Calculated properties

r2SCAN on r2SCAN+rVV10 geometries predicts that Gd on the Ga site at the 180° domain boundary on the (21-30) plane in wurtzite GaN (IDB* domain wall, kink-to-kink distance 2½ cells, step carried by the kinks already present, charge state q = 0, planar defect density of 1 per 87 Å² of wall) (remark: not checked against measurements) has a binding energy to the wall (positive if they attract) of 0.126 eV and a size of its energy difference between the two domains of 0.000 eV. G0W0@ωB97X-D3(BJ)//ωB97X-D3(BJ) gives gaseous CuH(vtms) (name: hydrido(vinyltrimethylsilane)copper) (remark: not checked against measurements) a binding energy of occupied level 7 (counted from the highest, with levels of like energy grouped) of 11.3 eV, a binding energy of occupied level 8 (counted from the highest, with levels of like energy grouped) of 11.5 eV, a binding energy of occupied level 9 (counted from the highest, with levels of like energy grouped) of 12.5 eV, a binding energy of occupied level 10 (counted from the highest, with levels of like energy grouped) of 13.9 eV, a binding energy of occupied level 11 (counted from the highest, with levels of like energy grouped) of 14.2 eV and a binding energy of occupied level 12 (counted from the highest, with levels of like energy grouped) of 14.6 eV. PBE0-D3(BJ)/SMD//B3LYP-D4 predicts that Si–O bond cleavage in Si(OH)2F-OSiH3 (a cluster model of SiO2) by HF2⁻ in aqueous solution (1 extra explicit H2O, 1 M etchant, associative mechanism) (remark: this method missed its lab check; with so few waters the separated reactants lie too high, so the etchant seems too reactive) has a Gibbs energy of the reactant complex relative to the separated reactants (25 °C) of -0.1 kJ/mol, a Gibbs energy of the first transition state relative to the separated reactants (Si-F forms, 25 °C) of 26.0 kJ/mol, a Gibbs energy of the intermediate relative to the separated reactants (adduct, 25 °C) of 11.8 kJ/mol, a Gibbs energy of the second transition state relative to the separated reactants (Si-O breaks and H transfer, 25 °C) of 36.8 kJ/mol and a Gibbs energy of the product complex relative to the separated reactants (25 °C) of -8.6 kJ/mol. r2SCAN+rVV10 gives initially bare β-Si3N4(10-10), after adsorbing 0.8 HBr per nm² (1.32 nm² cell) (remark: a rebuilt layer, which a real surface needn't reach) a mean Bader charge (added Br bonded to 1 Si) of -0.73 e and a mean Br-Si bond length (added Br bonded to 1 Si) of 2.204 Å.